{"compound": "La2ScAlO6", "space_group": "P4/mmm", "method": "DFT (r2SCAN)", "remark": "doubtful", "hole mass (harmonic mean over directions) [m_e]": 1.012}
{"compound": "SnHfSr2O6", "space_group": "Fm-3m", "method": "DFT (r2SCAN)", "hole mass (harmonic mean over directions) [m_e]": 1.192}
{"compound": "AlGa2ScO6", "space_group": "R3", "method": "PW91", "remark": "doubtful", "hole mass (harmonic mean over directions) [m_e]": 2.085}
{"compound": "ordered Ba0.5Ca0.5HfO3", "space_group": "P4mm", "system": "P4mm ordering, 67% unlike pairs", "method": "optB88-vdW", "hole mass (harmonic mean over directions) [m_e]": 1.670}
{"compound": "ordered In0.5Ga0.5AlO3", "space_group": "R3", "method": "PBE+D3(BJ)", "hole mass (harmonic mean over directions) [m_e]": 2.014}
{"compound": "MgZn3O4", "space_group": "P3m1", "method": "GLLB-SC", "hole mass (harmonic mean over directions) [m_e]": 0.762}
{"compound": "ordered RbTa0.5Nb0.5O3", "space_group": "Pmm2", "system": "P = 20 GPa", "method": "DFT (PBE)", "remark": "doubtful", "hole mass (harmonic mean over directions) [m_e]": 1.346}
{"compound": "AgPO2H2", "space_group": "C2/m", "method": "DFT (LDA)", "hole mass (harmonic mean over directions) [m_e]": 1.159}